Q: What does transition-state theory on optB88-vdW//r²SCAN+rVV10 give for the reaction [C4H9S]* + Ru(PhEt)(Et-chd) → [C4H9S]Ru(PhEt)* + Et-chd (Ru(PhEt)(Et-chd) = (1-ethyl-1,4-cyclohexadiene)(ethylbenzene)ruthenium) at a full inhibitor layer of butanethiol (bound by BuSH → C4H9S* + ½ H2; 5.7 per nm²) on clean Ru(0001) (1.57 nm² cell, gas at 10 Pa) (remark: not checked against measurements; from a constrained structure, not a true saddle; its electronic state is in doubt; with estimated vibrations)?
A: The Arrhenius activation energy referenced to the adsorbed state at 250 °C is 7.08 eV, the common logarithm of the forward reaction rate coefficient (per second, from the adsorbed state) at 250 °C is -53.2 and the log10 of the reaction probability at 250 °C is -66.1.